Calculations on FeRh2Al in P4/mmm (spins up-up-down) with GAM yield a D(E) averaged from about 0.4 eV below to about 0.4 eV above E<sub>F</sub> of 0.826 states/eV per atom, a degree of spin polarisation around E<sub>F</sub> of -25.63 %, a maximum spin magnetic moment on a single atom of 3.415 Bohr magnetons and an energy difference E − E(ferromagnetic start) of 125.5 meV per Fe atom.
Calculations on Sn<sub>7</sub>Nb<sub>10</sub> in P-31m, #162 with PBEsol yield a D(E) averaged from about 0.4 eV below to about 0.4 eV above E<sub>F</sub> of 0.653 states/eV per atom, a shear modulus (VRH average) of 62.24 GPa, a Young's modulus E in the Hill approximation of 165.1 GPa, a single-crystal elastic constant C11 of 257.7 GPa, a single-crystal elastic constant C12 of 108.2 GPa and a single-crystal elastic constant C13 of 111.6 GPa.
With r²SCAN, we obtain for W<sub>12</sub>MoNb<sub>2</sub>Ta in Fmmm, #69 (at a pressure of 16 GPa) a D(E) averaged from about 0.4 eV below to about 0.4 eV above E<sub>F</sub> of 0.391 states/eV per atom.
With MS-PBEl, we obtain for CuPt<sub>12</sub>Re<sub>3</sub> in P4/mmm, #123 a D(E) averaged from about 0.4 eV below to about 0.4 eV above E<sub>F</sub> of 1.142 states/eV per atom.
Calculations on P4Se3 in R-3m with r²SCAN+D3(BJ) yield a D(E) averaged from about 0.4 eV below to about 0.4 eV above E<sub>F</sub> of 0.107 states/eV per atom.
With r²SCAN, we obtain for Pd<sub>4</sub>CaO<sub>8</sub> in R-3m, #166 a D(E) averaged from about 0.4 eV below to about 0.4 eV above E<sub>F</sub> of 0.739 states/eV per atom.
Calculations on Ni<sub>7</sub>Pt<sub>2</sub>Fe<sub>2</sub> in C2/m, #12 with r²SCAN yield a D(E) averaged from about 0.4 eV below to about 0.4 eV above E<sub>F</sub> of 0.897 states/eV per atom, a degree of spin polarisation around E<sub>F</sub> of -65.00 % and a maximum spin magnetic moment on a single atom of 3.027 Bohr magnetons.
With MS-PBEl, we obtain for RhCuZrMg in P-42m, #111 a D(E) averaged from about 0.4 eV below to about 0.4 eV above E<sub>F</sub> of 0.600 states/eV per atom.